Relaxed structures from a DFT study of Ni on La's site in La2O3 (P-3m1)

They can include metastable forms and reference structures, such as a clean host or a free molecule. Learned potentials proposed many of the starting structures, and made any amorphous part.

A periodic cell (La47NiO72, charge +2, net moment 5 μB), relaxed in HSE06:
120
Lattice="0 13.6321 0 11.8057 -6.816 0 0 -6.816 -12.254" pbc="T T T"
O 4.357 -7.028 -12.159
O 1.963 -3.208 -12.161
O 11.612 -0.104 -12.151
O 7.916 -0.017 -12.238
La 0.011 -4.559 -10.764
La 3.945 -4.601 -10.833
La 11.773 -4.515 -10.753
La 1.984 5.676 -10.83
La 5.952 -7.965 -10.691
La 9.88 -7.937 -10.744
La 7.844 -4.554 -10.703
La 9.773 -1.173 -10.691
La 1.992 -1.077 -10.729
La 5.896 -1.137 -10.746
La 3.973 2.296 -10.741
La 7.922 2.255 -10.733
O 1.979 -5.703 -10.163
O 7.967 -9.124 -10.072
O 9.815 -5.663 -10.094
O 0.031 -2.296 -10.126
O 3.943 -2.313 -10.128
O 7.839 -2.296 -10.05
O 11.8 -2.254 -10.094
O 5.93 1.148 -10.119
O 9.875 1.121 -10.073
O 1.973 1.183 -10.146
O 3.931 4.527 -10.072
O 5.919 -5.66 -10.023
O 9.89 -7.928 -8.307
O 0.03 -4.562 -8.327
O 3.92 -4.588 -8.306
O 11.794 -4.528 -8.341
O 1.979 -1.105 -8.321
O 5.887 -1.131 -8.328
O 3.95 2.268 -8.308
O 7.915 2.267 -8.278
O 1.965 5.668 -8.323
O 5.95 -7.97 -8.22
O 7.849 -4.53 -8.22
O 9.79 -1.134 -8.235
La 0.016 -2.301 -7.691
La 3.941 -2.32 -7.706
La 11.799 -2.259 -7.663
La 5.933 1.136 -7.673
La 1.955 1.172 -7.719
La 3.935 4.562 -7.679
La 1.979 7.904 -7.671
La 5.878 -5.688 -7.623
La 9.837 -5.656 -7.635
La 7.818 -2.262 -7.604
La 9.882 1.15 -7.628
La 7.948 4.546 -7.635
O 7.966 -6.826 -6.07
O 9.901 -3.45 -6.09
O 1.984 -3.308 -6.12
O 5.769 -3.319 -6.09
O 3.896 0.04 -6.091
O 0.089 0.078 -6.084
O 1.965 3.325 -6.106
O 5.853 3.309 -6.073
O 9.959 3.468 -6.146
O 3.896 6.726 -6.111
O 0.024 6.802 -6.127
O 7.71 0.033 -6.05
La 1.963 -1.109 -4.816
La 3.924 2.273 -4.799
La 9.845 -7.952 -4.593
La 7.9 -4.566 -4.602
La 3.924 -4.459 -4.556
La 9.845 -1.155 -4.607
La 5.855 -1.112 -4.578
La 7.781 2.225 -4.558
La 0.037 2.262 -4.626
La 11.799 2.308 -4.589
La 1.984 5.7 -4.589
La 5.889 5.663 -4.597
O 7.867 -2.286 -3.99
O 9.824 1.136 -3.985
O 7.866 4.517 -3.976
O 1.973 7.984 -3.953
O 5.886 7.959 -3.985
O 9.894 -5.652 -3.91
O 0.109 -2.205 -3.867
O 3.934 4.44 -3.871
O 0.008 4.51 -3.921
O 3.778 -2.165 -3.797
O 2.062 1.086 -3.825
O 5.731 1.207 -3.793
O 7.882 -4.564 -2.181
O 5.938 -1.159 -2.214
O 9.843 -1.15 -2.184
O 7.852 2.238 -2.159
O 11.782 2.277 -2.169
O 1.967 5.716 -2.173
O 5.904 5.69 -2.181
O 9.814 5.673 -2.195
O 0.218 2.161 -2.056
O 3.952 9.124 -2.141
Ni 1.835 1.229 -1.948
La 9.846 -5.687 -1.521
La 7.868 -2.286 -1.537
La 9.818 1.121 -1.533
La 7.859 4.52 -1.526
La 11.745 4.538 -1.48
La 0.004 4.552 -1.527
La 3.925 4.609 -1.481
La 1.964 7.995 -1.519
La 5.903 7.965 -1.532
La 3.984 -2.209 -1.406
O 1.677 -0.514 -1.365
La 5.885 1.069 -1.406
O 3.283 2.227 -1.39
O 9.897 -3.47 -0.06
O 5.894 3.365 -0.05
O 1.966 10.299 -0.074
O 5.876 -3.369 -0.044
O 7.826 0.016 -0.034
O 11.787 -0.022 -0.005
O 9.856 3.458 -0.019
O 3.941 6.764 -0.025

A periodic cell (La47NiO72, charge +3, net moment 6 μB), relaxed in HSE06:
120
Lattice="0 13.6321 0 11.8057 -6.816 0 0 -6.816 -12.254" pbc="T T T"
O 4.097 -6.929 -12.12
O 1.948 -3.208 -12.121
O 11.653 -0.094 -12.134
La 3.926 -4.555 -10.781
La 11.767 -4.492 -10.766
La 5.864 -1.137 -10.752
La 3.981 2.336 -10.758
La 7.905 2.257 -10.754
La 11.792 -11.36 -10.735
La 6.03 -7.973 -10.707
La 9.912 -7.94 -10.74
La 7.853 -4.564 -10.736
La 9.716 -1.181 -10.692
La 1.992 -1.035 -10.717
La 1.961 5.669 -10.747
O 1.982 1.215 -10.151
O 7.956 -9.098 -10.099
O 1.958 -5.684 -10.134
O 5.892 -5.678 -10.085
O 9.83 -5.674 -10.116
O 0.051 -2.288 -10.109
O 3.92 -2.293 -10.104
O 7.811 -2.299 -10.077
O 11.77 -2.222 -10.113
O 5.91 1.148 -10.136
O 9.858 1.112 -10.085
O 3.969 4.6 -10.125
O 5.98 -7.956 -8.295
O 9.903 -7.934 -8.303
O 0.003 -4.556 -8.3
O 3.922 -4.574 -8.293
O 7.858 -4.546 -8.281
O 11.793 -4.516 -8.348
O 1.974 -1.075 -8.321
O 5.877 -1.127 -8.33
O 9.763 -1.145 -8.265
O 3.956 2.311 -8.302
O 7.899 2.275 -8.318
O 1.965 5.674 -8.34
La 9.834 -5.659 -7.655
La 0.041 -2.29 -7.654
La 3.923 -2.294 -7.664
La 11.781 -2.244 -7.656
La 5.939 1.133 -7.7
La 1.955 1.19 -7.715
La 3.961 4.609 -7.696
La 1.965 7.931 -7.661
La 5.894 -5.678 -7.648
La 7.8 -2.282 -7.613
La 9.846 1.135 -7.637
La 7.95 4.544 -7.628
O 1.968 -3.351 -6.151
O 7.96 -6.812 -6.082
O 5.847 -3.365 -6.134
O 9.884 -3.443 -6.098
O 3.925 0.033 -6.094
O 0.097 0.09 -6.058
O 7.741 0.052 -6.079
O 1.954 3.402 -6.124
O 5.902 3.392 -6.103
O 9.874 3.437 -6.127
O 0.001 6.747 -6.129
O 3.935 6.706 -6.125
La 3.971 2.295 -4.89
La 1.971 -1.068 -4.66
La 0.028 2.256 -4.659
La 9.847 -7.936 -4.593
La 7.888 -4.552 -4.604
La 3.928 -4.518 -4.602
La 9.845 -1.161 -4.597
La 5.867 -1.089 -4.59
La 7.84 2.26 -4.591
La 1.978 5.638 -4.591
La 5.9 5.66 -4.596
La 0.002 9.097 -4.609
O 7.846 -2.262 -3.97
O 9.839 1.126 -3.971
O 7.885 4.544 -3.951
O 1.973 7.933 -3.972
O 5.892 7.953 -3.974
O 9.896 -5.632 -3.893
O 11.795 -2.349 -3.884
O 3.852 -2.239 -3.899
O 2.087 1.227 -3.929
O 3.95 4.406 -3.86
O 0.075 11.385 -3.923
O 5.772 1.233 -3.84
O 7.868 -4.548 -2.174
O 9.838 -1.153 -2.163
O 5.875 -1.115 -2.173
O 7.866 2.253 -2.168
O 1.97 5.654 -2.169
O 5.893 5.681 -2.171
O 9.857 5.685 -2.177
O 0.002 9.091 -2.173
O 3.927 9.104 -2.16
O 1.919 -0.746 -1.971
Ni 1.94 1.124 -2.045
O 0.311 2.022 -1.913
La 9.818 -5.676 -1.517
La 3.904 -2.26 -1.523
La 7.839 -2.265 -1.538
La 11.791 -2.294 -1.511
La 5.92 1.144 -1.478
La 9.837 1.126 -1.536
La 7.882 4.542 -1.526
La 3.951 4.558 -1.49
La 1.964 7.928 -1.537
La 5.897 7.954 -1.537
La 0.006 11.35 -1.538
O 3.432 1.976 -1.333
O 9.916 -3.466 -0.056
O 5.871 3.39 -0.079
O 1.967 10.346 -0.07
O 5.898 -3.372 -0.009
O 7.793 0.023 -0.032
O 9.842 3.434 -0.004
O 3.927 6.738 -0.044
O 0.005 6.773 -0.018
O 7.921 6.81 -0.009

A periodic cell (La47NiO72, charge +1, net moment 4 μB), relaxed in HSE06:
120
Lattice="0 13.6321 0 11.8057 -6.816 0 0 -6.816 -12.254" pbc="T T T"
O 9.84 -3.409 -12.246
O 1.968 -3.272 -12.184
O 5.902 3.407 -12.246
O 4.261 -6.95 -12.135
O 11.48 -0.134 -12.135
La 11.764 -11.44 -10.772
La 9.874 -7.966 -10.762
La 3.978 -4.624 -10.771
La 11.768 -4.494 -10.753
La 5.868 -1.15 -10.762
La 3.974 2.322 -10.753
La 1.968 5.697 -10.788
La 5.934 -7.958 -10.728
La 7.884 -4.577 -10.735
La 9.808 -1.142 -10.728
La 1.968 -1.033 -10.733
La 7.858 2.239 -10.735
O 1.968 -5.675 -10.15
O 7.946 -9.138 -10.103
O 9.856 -5.691 -10.107
O 0.045 -2.31 -10.139
O 3.892 -2.31 -10.139
O 7.796 -2.322 -10.103
O 5.886 1.125 -10.107
O 1.968 1.205 -10.139
O 0.012 4.541 -10.064
O 3.924 4.541 -10.064
O 5.941 -5.666 -10.029
O 9.801 1.15 -10.029
O 11.802 -11.39 -8.318
O 9.863 -7.966 -8.343
O 3.94 -4.574 -8.318
O 7.891 -4.554 -8.274
O 1.968 -1.08 -8.33
O 5.879 -1.15 -8.343
O -0.001 2.282 -8.305
O 3.937 2.282 -8.305
O 7.851 2.262 -8.274
O 1.968 5.715 -8.34
O 5.942 -7.959 -8.246
O 9.8 -1.143 -8.246
La 9.855 -5.704 -7.656
La 0.012 -2.295 -7.693
La 3.925 -2.295 -7.693
La 7.83 -2.289 -7.659
La 5.887 1.112 -7.656
La 1.968 1.174 -7.678
La 7.911 4.527 -7.659
La 0.012 4.573 -7.666
La 3.924 4.573 -7.666
La 1.968 7.954 -7.666
La 5.911 -5.675 -7.631
La 9.831 1.141 -7.631
O 11.775 -6.816 -6.157
O 1.968 -3.355 -6.167
O 3.967 0 -6.157
O 1.968 3.478 -6.165
O 7.955 -6.812 -6.077
O 5.855 -3.375 -6.138
O 9.872 -3.449 -6.076
O 7.786 0.005 -6.077
O 5.87 3.367 -6.077
O 9.886 3.441 -6.138
O 0.025 6.794 -6.105
O 3.911 6.794 -6.105
La 11.783 -4.512 -4.707
La 1.968 -1.13 -4.716
La 3.959 2.304 -4.707
La 9.85 -7.946 -4.621
La 7.919 -4.56 -4.587
La 3.945 -4.515 -4.588
La 5.892 -1.13 -4.62
La 9.83 -1.136 -4.618
La 7.823 2.256 -4.587
La 11.797 2.301 -4.588
La 1.968 5.696 -4.617
La 5.912 5.68 -4.618
O 1.968 1.164 -4.186
O 7.875 -2.285 -3.965
O 9.833 1.146 -3.965
O 7.867 4.531 -3.965
O 5.909 7.962 -3.965
O 9.921 -5.645 -3.896
O 11.788 -2.303 -3.927
O 3.867 -2.235 -3.925
O 5.821 1.171 -3.896
O 3.954 4.513 -3.927
O 1.968 7.978 -3.949
O 0.069 11.397 -3.925
Ni 1.968 1.162 -2.264
O 7.901 -4.561 -2.158
O 5.918 -1.152 -2.214
O 9.842 -1.137 -2.177
O 7.84 2.255 -2.158
O 11.801 2.315 -2.15
O 1.968 5.685 -2.183
O 5.9 5.679 -2.177
O 9.824 5.664 -2.214
O 3.941 9.131 -2.15
O 1.968 -0.697 -2.133
O 0.389 2.122 -2.08
O 3.547 2.122 -2.08
La 9.917 -5.713 -1.489
La 7.864 -2.279 -1.535
La 11.794 -2.265 -1.545
La 3.915 -2.171 -1.508
La 5.824 1.103 -1.489
La 9.827 1.153 -1.528
La 7.877 4.537 -1.535
La 3.948 4.551 -1.544
La 1.968 7.973 -1.537
La 5.915 7.97 -1.528
La 0.021 11.461 -1.508
O 9.969 -3.482 -0.099
O 5.772 3.334 -0.099
O 1.968 10.417 -0.092
O 7.861 -0.009 -0.003
O 0.023 6.778 -0.028
O 3.913 6.777 -0.028
O 7.881 6.807 -0.003

A periodic cell (La47NiO72, charge -1, net moment 2 μB), relaxed in HSE06:
120
Lattice="0 13.6321 0 11.8057 -6.816 0 0 -6.816 -12.254" pbc="T T T"
O 4.211 -6.977 -12.164
O 7.9 -6.846 -12.213
O 9.82 -3.427 -12.244
O 1.969 -3.048 -12.164
O 11.533 -0.159 -12.172
O 7.841 -0.03 -12.217
O 0.019 0.061 -12.241
O 3.919 0.06 -12.234
O 5.923 3.386 -12.241
La 0.004 -4.529 -10.785
La 3.934 -4.532 -10.783
La 1.971 5.71 -10.801
La 5.906 -7.953 -10.743
La 9.84 -7.947 -10.748
La 7.871 -4.579 -10.742
La 11.788 -4.528 -10.739
La 1.969 -1.114 -10.74
La 5.9 -1.131 -10.748
La 9.837 -1.136 -10.746
La 7.87 2.238 -10.741
La 3.955 2.286 -10.738
O 1.968 -5.654 -10.156
O 7.914 -9.139 -10.099
O 11.783 -9.08 -10.06
O 5.902 -5.656 -10.056
O 9.845 -5.683 -10.075
O 3.96 -2.266 -10.058
O 7.828 -2.322 -10.102
O 5.898 1.132 -10.072
O 1.967 1.218 -10.069
O 9.841 1.161 -10.059
O 0.027 4.537 -10.064
O 3.91 4.533 -10.061
O 5.916 -7.953 -8.274
O 9.805 -7.958 -8.317
O 7.873 -4.562 -8.287
O 0.007 -4.542 -8.317
O 3.929 -4.544 -8.314
O 11.798 -4.539 -8.271
O 1.969 -1.106 -8.262
O 5.936 -1.142 -8.314
O 9.826 -1.135 -8.277
O 3.943 2.274 -8.268
O 7.87 2.253 -8.286
O 1.969 5.737 -8.345
La 11.787 -9.072 -7.661
La 5.892 -5.674 -7.65
La 3.955 -2.259 -7.66
La 7.875 -2.298 -7.657
La 9.852 1.144 -7.652
La 1.966 1.162 -7.653
La 7.868 4.518 -7.655
La 0.028 4.568 -7.666
La 3.908 4.566 -7.664
La 1.967 7.982 -7.672
La 9.842 -5.703 -7.637
La 5.901 1.114 -7.635
O 11.699 -6.861 -6.188
O 4.04 -0.046 -6.179
O 1.966 3.52 -6.207
O 7.897 -6.82 -6.075
O 1.968 -3.4 -6.125
O 5.904 -3.407 -6.124
O 9.828 -3.42 -6.097
O 7.846 -0.004 -6.072
O 5.915 3.392 -6.096
O 9.841 3.413 -6.125
O 0.014 6.831 -6.12
O 3.922 6.826 -6.114
La 11.784 -4.517 -4.669
La 1.972 -1.17 -4.683
La 3.953 2.29 -4.667
La 9.826 -7.952 -4.623
La 7.89 -4.562 -4.587
La 3.943 -4.532 -4.599
La 5.918 -1.137 -4.623
La 9.841 -1.139 -4.595
La 7.85 2.254 -4.586
La 11.8 2.288 -4.599
La 1.969 5.711 -4.633
La 5.898 5.673 -4.594
O 1.962 1.127 -4.301
O 3.918 -2.255 -3.965
O 0.006 4.531 -3.969
O 3.929 4.522 -3.967
O 1.968 7.987 -3.958
O 0.022 11.382 -3.964
O 9.882 -5.664 -3.941
O 7.889 -2.291 -3.943
O 9.837 1.137 -3.942
O 5.859 1.151 -3.94
O 7.854 4.526 -3.944
O 5.905 7.949 -3.942
Ni 1.961 1.113 -2.296
O 9.867 -1.153 -2.153
O 5.93 -1.147 -2.207
O 1.977 -0.905 -2.219
O 0.243 2.178 -2.21
O 3.685 2.162 -2.209
O 11.803 2.313 -2.168
O 1.97 5.722 -2.226
O 5.873 5.659 -2.152
O 9.813 5.67 -2.208
O 3.94 9.125 -2.167
O 7.909 -4.569 -2.146
O 7.831 2.248 -2.145
La 9.959 -5.693 -1.523
La 7.884 -2.284 -1.523
La 3.906 -2.184 -1.53
La 5.779 1.12 -1.522
La 9.843 1.14 -1.512
La 0.078 4.478 -1.531
La 3.856 4.468 -1.531
La 7.859 4.533 -1.524
La 1.968 7.978 -1.525
La 5.899 7.952 -1.511
La 0.034 11.451 -1.53
O 9.973 -3.48 -0.064
O 5.763 3.33 -0.064
O 1.968 10.364 -0.075

A periodic cell (La47NiO72, charge -1, net moment 2 μB), relaxed in HSE06:
120
Lattice="0 13.6321 0 11.8057 -6.816 0 0 -6.816 -12.254" pbc="T T T"
O 9.868 -3.431 -12.252
O 0.021 0.093 -12.251
O 9.891 -10.246 -12.234
O 7.854 -6.805 -12.247
O 3.914 0.042 -12.247
O 7.82 -0.028 -12.216
O 2.028 -3.08 -12.146
O 11.609 -0.189 -12.124
La 11.801 -11.328 -10.784
La 5.898 -7.962 -10.757
La 9.833 -7.966 -10.766
La 3.902 -4.475 -10.769
La 5.925 -1.122 -10.752
La 1.903 5.737 -10.798
La 7.869 -4.583 -10.739
La 11.789 -4.551 -10.712
La 1.983 -1.097 -10.72
La 9.855 -1.148 -10.74
La 7.883 2.241 -10.748
La 3.932 2.284 -10.72
O 7.838 -9.112 -10.144
O 11.8 -9.055 -10.079
O 5.861 -5.685 -10.122
O 9.838 -5.694 -10.076
O 1.954 -5.617 -10.139
O 7.855 -2.333 -10.117
O 5.893 1.149 -10.085
O 1.968 1.214 -10.066
O 9.843 1.153 -10.077
O 3.902 4.571 -10.13
O 3.966 -2.231 -10.041
O 0.019 4.509 -10.041
O 9.769 -7.993 -8.378
O 1.953 5.777 -8.39
O 11.8 -11.34 -8.332
O 5.902 -7.952 -8.341
O 7.849 -4.578 -8.309
O 3.934 -4.526 -8.304
O 5.98 -1.143 -8.35
O 9.829 -1.133 -8.281
O 7.886 2.268 -8.304
O 11.8 -4.561 -8.214
O 1.983 -1.075 -8.21
O 3.931 2.279 -8.246
La 11.776 -9.045 -7.66
La 5.882 -5.691 -7.669
La 7.891 -2.31 -7.662
La 9.86 1.139 -7.656
La 7.84 4.534 -7.668
La 3.874 4.589 -7.683
La 1.95 8.001 -7.682
La 9.827 -5.74 -7.628
La 3.988 -2.232 -7.643
La 5.915 1.108 -7.643
La 1.959 1.182 -7.557
La 0.043 4.571 -7.639
O 2.001 3.717 -6.278
O 11.531 -6.99 -6.231
O 4.23 -0.122 -6.181
O 0.018 6.864 -6.155
O 7.85 -6.867 -6.14
O 1.969 -3.378 -6.096
O 5.923 -3.402 -6.121
O 9.795 -3.423 -6.077
O 7.875 0.003 -6.076
O 5.917 3.394 -6.088
O 9.842 3.414 -6.098
O 3.949 6.806 -6.134
O 1.965 1.148 -4.871
La 1.99 -1.16 -4.662
La 3.983 2.269 -4.66
La 9.835 -7.98 -4.625
La 7.879 -4.551 -4.596
La 3.949 -4.543 -4.621
La 11.756 -4.525 -4.586
La 5.931 -1.132 -4.612
La 9.841 -1.133 -4.598
La 7.891 2.266 -4.605
La 1.988 5.703 -4.643
La 5.9 5.656 -4.598
La 0.019 9.115 -4.609
O 9.825 -5.71 -3.966
O 0.019 4.568 -3.998
O 5.91 7.936 -3.952
O 1.979 7.983 -3.972
O 3.937 -2.276 -3.942
O 7.898 -2.289 -3.921
O 9.864 1.137 -3.944
O 5.916 1.154 -3.914
O 3.935 4.487 -3.938
O 7.848 4.526 -3.932
O 0.057 11.398 -3.928
O 11.769 -4.515 -2.258
O 2.037 -0.907 -2.21
O 3.774 2.11 -2.206
O 7.894 2.27 -2.153
O 1.982 5.707 -2.216
O 5.874 5.656 -2.151
O 9.831 5.659 -2.177
O 0.018 9.13 -2.187
O 3.947 9.08 -2.195
O 7.896 -4.566 -2.139
O 5.929 -1.142 -2.147
O 9.871 -1.145 -2.143
Ni 2.741 0.695 -1.555
La 9.929 -5.692 -1.536
La 3.96 -2.305 -1.527
La 7.898 -2.29 -1.516
La 5.939 1.135 -1.518
La 9.892 1.152 -1.512
La 0.066 4.488 -1.546
La 3.871 4.481 -1.519
La 7.871 4.546 -1.516
La 5.903 7.931 -1.515
La 1.968 7.961 -1.525
La 0.041 11.432 -1.514
O 3.902 0.024 -0.093
O 5.805 3.351 -0.066
O 1.979 10.324 -0.101
O 5.857 10.223 -0.034

A periodic cell (La47NiO72, charge -2, net moment 1 μB), relaxed in HSE06:
120
Lattice="0 13.6321 0 11.8057 -6.816 0 0 -6.816 -12.254" pbc="T T T"
O 3.932 0.092 -12.25
O 7.932 -6.858 -12.231
O 5.929 -3.39 -12.189
O 9.813 -3.417 -12.24
O 1.972 -3.041 -12.154
O 11.566 -0.131 -12.2
O 7.846 -0.019 -12.225
O 0.016 0.069 -12.242
O 5.946 3.38 -12.229
O 4.225 -6.994 -12.147
La 0.017 -4.521 -10.816
La 3.948 -4.515 -10.81
La 1.993 5.716 -10.822
La 5.899 -7.951 -10.731
La 9.828 -7.947 -10.738
La 7.874 -4.534 -10.731
La 1.967 -1.114 -10.735
La 5.93 -1.139 -10.729
La 9.863 -1.124 -10.745
La 0.002 2.285 -10.735
La 3.949 2.28 -10.73
La 7.871 2.26 -10.732
O 1.983 -5.646 -10.178
O 7.9 -9.122 -10.062
O 11.781 -9.077 -10.067
O 9.848 -5.675 -10.066
O 5.912 -5.65 -10.068
O 7.878 -2.282 -10.053
O 3.965 -2.25 -10.067
O 5.904 1.136 -10.053
O 9.853 1.169 -10.078
O 0.044 4.544 -10.082
O 3.914 4.53 -10.054
O 1.973 1.203 -10.049
O 3.935 -4.526 -8.354
O 1.98 5.742 -8.357
O 9.812 -7.952 -8.296
O 5.9 -7.945 -8.266
O 0.019 -4.535 -8.344
O 7.874 -4.545 -8.276
O 11.803 -4.537 -8.281
O 1.962 -1.112 -8.271
O 5.937 -1.14 -8.286
O 9.862 -1.122 -8.287
O 3.944 2.276 -8.269
O 7.873 2.256 -8.279
La 11.794 -9.077 -7.661
La 5.886 -5.663 -7.66
La 3.944 -2.249 -7.658
La 9.863 1.152 -7.663
La 0.048 4.562 -7.668
La 1.983 7.99 -7.693
La 9.848 -5.688 -7.639
La 7.906 -2.269 -7.643
La 5.894 1.128 -7.618
La 1.975 1.162 -7.622
La 7.859 4.528 -7.642
La 3.904 4.554 -7.646
O 11.72 -6.842 -6.177
O 1.976 -3.413 -6.15
O 3.99 -0.048 -6.187
O 1.944 3.518 -6.23
O 7.865 -6.822 -6.095
O 5.888 -3.422 -6.115
O 9.836 -3.402 -6.119
O 7.901 -0.022 -6.108
O 5.928 3.402 -6.112
O 9.849 3.392 -6.143
O 0.024 6.85 -6.126
O 3.912 6.879 -6.148
La 9.829 -7.948 -4.625
La 7.864 -4.558 -4.609
La 3.937 -4.522 -4.612
La 11.777 -4.53 -4.628
La 5.919 -1.159 -4.633
La 1.959 -1.133 -4.636
La 9.847 -1.138 -4.61
La 7.867 2.253 -4.606
La 11.802 2.281 -4.614
La 1.958 5.731 -4.639
La 5.905 5.681 -4.612
La 3.953 2.285 -4.534
O 1.95 1.148 -4.196
O 9.825 -5.676 -3.976
O 7.898 -2.29 -3.963
O 3.923 -2.245 -3.976
O 5.917 1.095 -3.994
O 9.845 1.132 -3.951
O 0.016 4.544 -3.978
O 7.852 4.523 -3.968
O 11.802 4.542 -3.99
O 3.91 4.587 -4.012
O 1.969 7.999 -3.955
O 5.893 7.952 -3.952
Ni 1.203 0.711 -2.287
O 7.88 -4.558 -2.168
O 5.938 -1.167 -2.217
O 1.964 -1.072 -2.187
O 9.87 -1.147 -2.17
O 7.862 2.249 -2.164
O 0.037 2.259 -2.178
O 11.799 2.302 -2.174
O 4.119 2.386 -2.219
O 1.961 5.738 -2.226
O 5.888 5.682 -2.171
O 9.784 5.655 -2.214
O 3.944 9.134 -2.176
La 9.886 -5.711 -1.534
La 7.897 -2.286 -1.522
La 3.916 -2.186 -1.531
La 5.856 1.106 -1.526
La 9.852 1.131 -1.51
La 0.07 4.506 -1.531
La 3.885 4.533 -1.534
La 7.843 4.524 -1.523
La 11.802 4.611 -1.541
La 1.973 7.996 -1.521
La 5.89 7.965 -1.511
O 9.88 -3.422 -0.012
O 1.978 10.285 -0.031

A periodic cell (La47NiO72, charge -2, net moment 1 μB), relaxed in HSE06:
120
Lattice="0 13.6321 0 11.8057 -6.816 0 0 -6.816 -12.254" pbc="T T T"
O 7.881 -6.814 -12.228
O 1.963 -3.013 -12.19
O 11.533 -0.154 -12.165
O 7.808 -0.039 -12.21
O 4.212 -6.975 -12.118
La 11.803 -11.32 -10.813
La 9.819 -7.958 -10.768
La 3.95 -4.526 -10.795
La 5.923 -1.14 -10.755
La 1.976 5.748 -10.842
La 5.886 -7.952 -10.733
La 7.879 -4.573 -10.733
La 11.795 -4.529 -10.726
La 1.977 -1.101 -10.733
La 9.855 -1.129 -10.748
La 7.868 2.241 -10.744
La 3.939 2.276 -10.718
O 1.966 -5.608 -10.192
O 7.876 -9.141 -10.112
O 11.788 -9.048 -10.084
O 5.909 -5.653 -10.053
O 9.851 -5.682 -10.074
O 3.958 -2.258 -10.069
O 7.864 -2.325 -10.101
O 5.887 1.132 -10.069
O 1.962 1.218 -10.099
O 9.841 1.17 -10.075
O 0.041 4.538 -10.078
O 3.895 4.517 -10.074
O 9.762 -7.979 -8.378
O 0.005 -4.518 -8.358
O 5.972 -1.161 -8.352
O 1.974 5.803 -8.429
O 5.901 -7.952 -8.282
O 7.872 -4.56 -8.278
O 3.937 -4.537 -8.325
O 9.837 -1.118 -8.282
O 7.872 2.255 -8.287
O 11.803 -4.534 -8.23
O 1.98 -1.079 -8.233
O 3.924 2.259 -8.223
La 11.771 -9.041 -7.669
La 7.9 -2.295 -7.661
La 3.975 -2.245 -7.659
La 9.869 1.158 -7.663
La 7.849 4.524 -7.669
La 0.066 4.602 -7.673
La 3.868 4.581 -7.672
La 1.957 8.01 -7.704
La 5.892 -5.678 -7.648
La 9.84 -5.732 -7.634
La 5.904 1.091 -7.634
La 1.948 1.173 -7.565
O 11.512 -6.998 -6.263
O 1.975 3.794 -6.293
O 4.226 -0.161 -6.189
O 0.037 6.898 -6.178
O 7.855 -6.857 -6.118
O 1.977 -3.363 -6.112
O 5.907 -3.415 -6.117
O 9.818 -3.406 -6.065
O 7.868 -0.012 -6.078
O 5.901 3.367 -6.063
O 9.848 3.416 -6.132
O 3.922 6.837 -6.123
O 1.935 1.185 -5.037
La 1.993 -1.135 -4.657
La 1.986 5.74 -4.656
La 9.821 -7.972 -4.642
La 7.875 -4.56 -4.601
La 3.945 -4.525 -4.61
La 11.736 -4.48 -4.619
La 5.921 -1.144 -4.617
La 9.83 -1.127 -4.607
La 3.974 2.273 -4.643
La 7.859 2.253 -4.598
La 5.892 5.658 -4.601
La 0.01 9.132 -4.613
O 9.829 -5.706 -3.992
O 0.042 -2.222 -3.953
O 9.856 1.15 -3.957
O 3.922 4.509 -3.956
O 0.017 4.606 -4.011
O 5.901 7.936 -3.952
O 1.969 8.022 -3.961
O 3.927 -2.265 -3.942
O 7.905 -2.301 -3.936
O 5.899 1.138 -3.924
O 7.838 4.515 -3.946
O 11.739 -4.477 -2.303
O 7.893 -4.574 -2.154
O 5.953 -1.162 -2.178
O 9.855 -1.132 -2.16
O 1.991 -0.952 -2.212
O 3.807 2.188 -2.197
O 7.862 2.254 -2.153
O 1.984 5.745 -2.231
O 5.873 5.653 -2.159
O 9.81 5.659 -2.203
O 0.002 9.15 -2.187
O 3.95 9.107 -2.178
Ni 2.645 0.764 -2.126
La 9.938 -5.688 -1.551
La 0.067 4.514 -1.556
La 7.903 -2.299 -1.52
La 3.952 -2.239 -1.513
La 5.877 1.098 -1.504
La 9.874 1.156 -1.515
La 3.852 4.505 -1.523
La 7.862 4.532 -1.523
La 5.895 7.94 -1.512
La 1.963 7.994 -1.525
La 0.026 11.454 -1.527
O 1.983 10.341 -0.096
O 9.89 -3.425 -0.002
O 5.828 3.346 -0.03
O 9.841 3.392 -0.004
O 0.007 6.927 -0.02
O 3.927 6.856 -0.002
O 5.892 10.189 -0.013
